{"formula": "wurtzite BP", "sg": "P63mc", "xc": "HSE06 hybrid DFT", "calculated band gap [eV]": 1.70, "observed": "BP (zinc blende, F-43m): band gap = 2.0 eV"}
{"formula": "Bi3HfIr4O14", "sg": "R-3m", "xc": "r2SCAN meta-GGA", "remark": "the magnetic order is undecided", "maximum on-site magnetic moment [Bohr magnetons]": 0.06, "magnetisation μ0M [T]": 0.02, "unsigned degree of spin polarisation at EF [%]": 14, "E(lowest non-FM order) − E(FM) [meV per magnetic atom]": 1}
{"formula": "Nb2ReN3", "sg": "P-62m", "xc": "r2SCAN meta-GGA", "atomic volume [A^3/atom]": 11.3}
{"formula": "Sb2Po2Se", "sg": "R-3m", "case": "start: HSE06", "xc": "G0W0 from HSE06 with spin-orbit coupling", "G₀W₀ margin of the topological class [eV]": 0.58, "E_inv (G0W0, negative for inverted bands) [eV]": -0.82, "lasting inversion energy from one-shot GW [eV]": -0.58}
{"formula": "Th2CoC2", "sg": "I4/mmm", "xc": "r²SCAN+rVV10", "atomic volume [A^3/atom]": 17.4}
{"formula": "Zr2Ta2Mn3", "sg": "I4/mmm", "xc": "r2SCAN meta-GGA", "formation energy per atom [eV atom⁻¹]": 0.00}
{"formula": "NiSb3O6", "sg": "P1", "xc": "r²SCAN+U+rVV10", "atomic volume [A^3/atom]": 15.6}
{"formula": "MnFe2", "sg": "I4/mmm", "case": "(102) surface", "xc": "r2SCAN meta-GGA", "surface energy [J/m2]": 2.30}